Relaxed structures from a DFT study of Si on Ge's site next to Y on Ge's site in GeO2 (P3121)

They can include metastable forms, forms that only their symmetry keeps from distorting, and reference structures, such as a clean host or a free molecule. Many lattices were held, and may come from another functional. Learned potentials proposed many of the starting structures, and made any amorphous part.

A supercell with the defect (22 Ge, 48 O, 1 Si and 1 Y atoms, charge -1), relaxed in r2SCAN:
72
Lattice="0 -8.6383 -5.6746 0 8.6383 -5.6746 9.9746 0 5.6746" pbc="T T T"
Ge 2.228 -0.02 -9.453
O 1.248 -1.342 -8.887
O 3.324 0.375 -8.14
O 0.848 -3.92 -7.832
Ge 3.963 1.909 -7.63
Ge 1.44 -2.38 -7.458
O 0.587 1.635 -7.139
O 3.13 -2.49 -7.023
O 5.572 -1.631 -6.155
O 3.148 2.498 -6.214
O 0.315 6.993 -6.194
O 0.571 -1.612 -6.115
Ge 1.45 2.41 -5.794
Ge 1.317 -6.288 -5.702
Ge 3.933 -1.874 -5.61
Ge 6.353 2.384 -5.646
O 0.877 3.962 -5.441
O 8.164 -0.271 -5.333
O 5.737 3.945 -5.164
O 0.74 -4.746 -5.13
O 3.271 -0.353 -5.097
O 8.419 -2.66 -4.501
O 1.235 1.391 -4.354
O 1.197 -7.347 -4.299
O 3.777 -2.989 -4.27
O 6.143 1.325 -4.27
O 3.715 5.652 -4.297
Ge 7.241 0.018 -3.868
Ge 4.81 -4.31 -3.793
Ge 2.205 0.07 -3.769
Ge 4.75 4.352 -3.772
O 3.779 -5.627 -3.304
O 6.154 -1.222 -3.28
O 3.715 3.045 -3.266
O 1.155 -1.218 -3.235
O 8.654 3.051 -3.226
O 8.266 0.392 -2.49
O 5.788 -3.883 -2.406
O 0.707 -3.838 -2.446
O 3.209 0.445 -2.379
O 5.739 4.751 -2.377
Ge 6.373 -2.308 -1.928
Ge 8.9 1.915 -1.914
Ge 3.854 1.983 -1.88
Ge 6.337 6.326 -1.907
Ge 8.736 -6.821 -1.84
Ge 1.249 -2.296 -1.846
O 5.618 -6.916 -1.428
O 2.909 -2.564 -1.363
O 8.042 -2.533 -1.446
O 0.464 1.66 -1.391
O 5.515 1.753 -1.393
O 8.002 6.224 -1.433
O 5.485 -1.702 -0.545
O 8.056 2.53 -0.492
O 2.982 2.617 -0.502
O 8.037 -6.105 -0.382
Si 8.705 6.873 -0.098
Ge 3.834 -1.937 -0.02
Ge 8.88 -1.909 -0.025
Ge 6.39 2.343 0.006
O 3.193 -0.396 0.479
O 8.194 -0.388 0.49
O 5.816 3.918 0.508
O 8.643 -3.02 1.311
O 6.127 1.243 1.34
Ge 9.687 -4.301 1.878
Ge 7.207 -0.017 1.894
Y 9.572 4.378 1.854
O 6.122 -1.32 2.341
O 8.374 2.776 2.476
O 8.177 0.223 3.33

A supercell with the defect (22 Ge, 48 O, 1 Si and 1 Y atoms, charge -1), relaxed in HSE06:
72
Lattice="0 -8.6383 -5.6746 0 8.6383 -5.6746 9.9746 0 5.6746" pbc="T T T"
Ge 2.239 -0.023 -9.456
O 1.267 -1.328 -8.874
O 3.326 0.394 -8.16
O 0.824 -3.892 -7.842
Ge 3.957 1.912 -7.63
Ge 1.427 -2.369 -7.459
O 0.564 1.633 -7.129
O 3.099 -2.49 -7.004
O 5.547 -1.651 -6.174
O 3.119 2.483 -6.234
O 0.302 6.982 -6.212
O 0.548 -1.618 -6.129
Ge 1.438 2.388 -5.796
Ge 1.312 -6.297 -5.7
Ge 3.926 -1.893 -5.612
Ge 6.346 2.367 -5.643
O 0.867 3.926 -5.43
O 8.16 -0.29 -5.322
O 0.742 -4.77 -5.116
O 3.279 -0.386 -5.077
O 5.733 3.913 -5.148
O 8.427 -2.68 -4.517
O 1.252 1.363 -4.373
O 1.217 -7.363 -4.315
O 3.799 -3.011 -4.287
O 6.154 1.306 -4.281
O 3.73 5.632 -4.317
Ge 7.244 0.011 -3.868
Ge 4.824 -4.317 -3.795
Ge 2.217 0.061 -3.77
Ge 4.753 4.346 -3.773
O 3.802 -5.62 -3.289
O 6.18 -1.226 -3.27
O 1.177 -1.214 -3.222
O 3.729 3.053 -3.246
O 8.679 3.057 -3.215
O 0.708 -3.821 -2.461
O 8.264 0.408 -2.509
O 5.795 -3.871 -2.423
O 3.206 0.463 -2.393
O 5.737 4.771 -2.397
Ge 6.368 -2.31 -1.927
Ge 8.894 1.915 -1.919
Ge 3.846 1.986 -1.878
Ge 6.33 6.331 -1.913
Ge 8.732 -6.814 -1.838
Ge 1.245 -2.295 -1.85
O 5.593 -6.913 -1.409
O 8.018 -2.523 -1.423
O 0.444 1.67 -1.373
O 5.49 1.755 -1.374
O 7.984 6.236 -1.435
O 2.888 -2.561 -1.347
O 5.46 -1.72 -0.565
O 8.033 2.513 -0.517
O 2.96 2.604 -0.517
O 8.014 -6.123 -0.392
Si 8.699 6.865 -0.104
Ge 3.827 -1.951 -0.022
Ge 8.873 -1.916 -0.021
Ge 6.385 2.333 0.002
O 3.197 -0.424 0.493
O 8.199 -0.412 0.515
O 5.819 3.892 0.518
O 8.667 -3.036 1.296
O 6.155 1.238 1.33
Y 9.576 4.374 1.847
Ge 9.698 -4.305 1.878
Ge 7.213 -0.018 1.898
O 6.133 -1.308 2.352
O 8.395 2.784 2.486
O 8.169 0.245 3.325

A supercell with the defect (22 Ge, 48 O, 1 Si and 1 Y atoms, charge -1), relaxed in PBEsol:
72
Lattice="0 -8.6383 -5.6746 0 8.6383 -5.6746 9.9746 0 5.6746" pbc="T T T"
Ge 2.233 -0.011 -9.454
O 1.242 -1.334 -8.897
O 3.331 0.37 -8.132
O 0.831 -3.91 -7.844
Ge 3.965 1.916 -7.629
Ge 1.437 -2.373 -7.463
O 0.595 1.625 -7.146
O 3.135 -2.5 -7.034
O 3.155 2.509 -6.205
O 0.325 6.998 -6.186
O 0.579 -1.601 -6.107
O 5.579 -1.629 -6.148
Ge 1.448 2.405 -5.791
Ge 1.316 -6.283 -5.704
Ge 3.932 -1.879 -5.614
Ge 6.352 2.386 -5.643
O 0.866 3.956 -5.431
O 8.166 -0.255 -5.337
O 5.736 3.958 -5.173
O 0.745 -4.727 -5.145
O 3.278 -0.345 -5.108
O 8.416 -2.657 -4.485
O 1.193 -7.333 -4.288
O 3.771 -2.986 -4.261
O 6.133 1.332 -4.259
O 1.23 1.387 -4.345
O 3.705 5.661 -4.285
Ge 7.24 0.022 -3.865
Ge 4.817 -4.306 -3.793
Ge 2.212 0.066 -3.769
Ge 4.748 4.355 -3.772
O 3.775 -5.626 -3.315
O 6.142 -1.221 -3.285
O 3.704 3.042 -3.276
O 1.153 -1.228 -3.246
O 8.65 3.049 -3.237
O 8.265 0.386 -2.478
O 0.715 -3.853 -2.432
O 5.795 -3.89 -2.396
O 3.213 0.434 -2.369
O 5.738 4.742 -2.369
Ge 6.374 -2.303 -1.927
Ge 8.903 1.918 -1.914
Ge 3.854 1.986 -1.881
Ge 6.338 6.326 -1.91
Ge 8.732 -6.817 -1.839
Ge 1.254 -2.298 -1.845
O 8.05 -2.535 -1.451
O 5.628 -6.915 -1.436
O 2.921 -2.573 -1.369
O 0.469 1.659 -1.4
O 5.524 1.752 -1.402
O 8.009 6.215 -1.44
O 5.494 -1.693 -0.533
O 8.066 2.538 -0.483
O 2.989 2.629 -0.496
O 8.043 -6.095 -0.374
Si 8.703 6.876 -0.095
Ge 3.835 -1.933 -0.018
Ge 8.883 -1.907 -0.022
Ge 6.392 2.344 0.007
O 3.195 -0.381 0.468
O 8.2 -0.375 0.484
O 5.827 3.931 0.501
O 8.639 -3.013 1.324
O 6.117 1.244 1.346
Ge 9.694 -4.299 1.879
Ge 7.211 -0.014 1.895
Y 9.563 4.376 1.851
O 6.118 -1.323 2.331
O 8.373 2.772 2.465
O 8.177 0.213 3.342

A supercell with the defect (22 Ge, 48 O, 1 Si and 1 Y atoms, charge -1), relaxed in RPBE:
72
Lattice="0 -8.6383 -5.6746 0 8.6383 -5.6746 9.9746 0 5.6746" pbc="T T T"
Ge 2.21 -0.015 -9.454
O 1.21 -1.356 -8.913
O 3.321 0.345 -8.116
O 0.862 -3.956 -7.84
Ge 3.963 1.906 -7.625
Ge 1.453 -2.4 -7.468
O 3.166 -2.52 -7.05
O 0.617 1.634 -7.144
O 3.184 2.529 -6.18
O 0.349 7.006 -6.156
O 0.603 -1.6 -6.104
O 5.598 -1.606 -6.134
Ge 1.462 2.436 -5.777
Ge 1.328 -6.265 -5.705
Ge 6.364 2.407 -5.653
Ge 3.932 -1.86 -5.615
O 0.904 4.007 -5.423
O 8.186 -0.233 -5.338
O 5.748 3.995 -5.186
O 0.762 -4.693 -5.146
O 3.268 -0.312 -5.127
O 8.394 -2.64 -4.473
O 1.156 -7.328 -4.284
O 6.12 1.348 -4.259
O 1.195 1.408 -4.325
O 3.683 5.673 -4.269
O 3.722 -2.969 -4.25
Ge 7.237 0.029 -3.861
Ge 4.778 -4.3 -3.789
Ge 2.193 0.072 -3.766
Ge 4.744 4.359 -3.769
O 3.722 -5.628 -3.315
O 6.112 -1.21 -3.281
O 3.68 3.041 -3.285
O 1.125 -1.233 -3.247
O 8.62 3.049 -3.243
O 8.278 0.368 -2.46
O 0.723 -3.88 -2.418
O 5.778 -3.907 -2.383
O 3.225 0.41 -2.362
O 5.76 4.716 -2.357
Ge 8.748 -6.809 -1.853
Ge 6.377 -2.31 -1.925
Ge 8.909 1.922 -1.906
Ge 3.866 1.978 -1.882
Ge 6.352 6.318 -1.901
Ge 1.263 -2.309 -1.835
O 5.646 -6.928 -1.451
O 8.07 -2.568 -1.469
O 2.951 -2.588 -1.382
O 0.5 1.659 -1.421
O 5.554 1.743 -1.423
O 8.038 6.202 -1.435
O 5.522 -1.669 -0.512
O 3.02 2.645 -0.478
O 8.086 2.584 -0.465
O 8.067 -6.059 -0.378
Si 8.716 6.886 -0.084
Ge 3.846 -1.919 -0.014
Ge 8.89 -1.901 -0.031
Ge 6.394 2.366 0.007
O 3.197 -0.353 0.458
O 8.207 -0.349 0.457
O 5.81 3.962 0.495
O 8.613 -2.999 1.334
O 6.086 1.248 1.343
Ge 9.683 -4.293 1.882
Ge 7.206 -0.01 1.884
Y 9.559 4.39 1.853
O 6.106 -1.327 2.331
O 8.346 2.785 2.454
O 8.209 0.204 3.324
